Task: estimate the HSE06 ΔSCF result for the mean line of the regular Si atoms inside the amorphous SiO2 in a stack of SiO₂/Si(110) (remark: one small model of the interface; includes this model's interface dipole).
Answer: binding-energy separation between the Si 2p core level and the VBM of Si (calibrated with one measured line) 103.04 eV

Task: estimate the LAK ΔSCF on r2SCAN geometries result for a Si atom (bonded to 2 O at 1.63 to 1.73 Å, 1 C at 1.74 Å and 1 N at 1.83 Å; bonded to the added C; 1.9 Å into the amorphous SiO2 from the electrode's outer plane) at C on O's site (2.7 Å into the amorphous SiO2 from the electrode's outer plane) in a stack of amorphous SiO₂ layer between (001)-oriented TiN electrodes with an additional 1.7 oxygen atoms per square nanometre (remark: atoms' shifts narrowly missed their lab check; one small model of the interface; atoms move off their sites; the oxide's binding energies are probably too high).
Answer: BE(Si 2p) from the Fermi level after calibration against a single measured line 101.94 eV